{"compound": "cubic Ni6Zn2C", "space_group": "Fm-3m", "system": "(111) surface plane, slab thickness = 8.3 Å", "method": "GGA-PBEsol", "specific surface energy [J/m²]": 2.22}
{"compound": "orthorhombic LaYPt2", "space_group": "Amm2", "system": "(010) surface plane, slab thickness = 5.7 Å", "method": "PET-OMAD-S (machine-learned potential)", "specific surface energy [J/m²]": 1.30}
{"compound": "tetragonal Ag4SnSe5", "space_group": "I4/m", "system": "(001) surface plane, slab thickness = 5.5 Å", "method": "r²SCAN", "specific surface energy [J/m²]": 0.30}
{"compound": "trigonal Zr2Ni4GaSb", "space_group": "P-3m1", "system": "(10-10) surface plane, slab thickness = 7.1 Å", "method": "HSE03+SOC", "remark": "doubtful: it includes the strain energy of another functional's geometry", "specific surface energy [J/m²]": 2.20}
{"compound": "IrGeP", "space_group": "Pmn21", "system": "(110) surface, 10.1 Å film", "method": "PET-OMat-S (machine-learned potential)", "specific surface energy [J/m²]": 1.08}
{"compound": "tetragonal CaMgLaAg", "space_group": "P4mm", "system": "(110) surface plane, slab thickness = 8.0 Å", "method": "r²SCAN", "specific surface energy [J/m²]": 0.77}
{"compound": "cubic Ni4AgS8", "space_group": "F-43m", "system": "(001) surface plane, slab thickness = 9.6 Å", "method": "r²SCAN", "specific surface energy [J/m²]": 0.33}
{"compound": "RbKBi2O4", "space_group": "C2", "system": "(100) surface, 6.5 Å film", "method": "HISS+SOC", "remark": "doubtful: it includes the strain energy of another functional's geometry", "specific surface energy [J/m²]": 0.36}
{"compound": "tetragonal ordered Zr0.5Ti0.5O2", "space_group": "I4_1md", "system": "(110) surface plane, slab thickness = 4.7 Å", "method": "LDA", "remark": "doubtful: it includes the strain energy of another functional's geometry", "specific surface energy [J/m²]": 1.16}
{"compound": "orthorhombic YPdAs", "space_group": "Pnma", "system": "(100) surface plane, slab thickness = 10.4 Å", "method": "PET-OMAD-S (machine-learned potential)", "specific surface energy [J/m²]": 1.28}
{"compound": "trigonal Sr2CN2F2", "space_group": "P-3m1", "system": "(10-11) surface plane, slab thickness = 9.6 Å", "method": "SCAN+rVV10", "remark": "doubtful: it includes the strain energy of another functional's geometry", "specific surface energy [J/m²]": 0.48}
{"compound": "tetragonal ordered Cd0.2Hg0.8Se0.4Te0.6", "space_group": "I-4m2", "system": "(100) surface plane, slab thickness = 6.8 Å", "method": "r²SCAN", "specific surface energy [J/m²]": 0.20}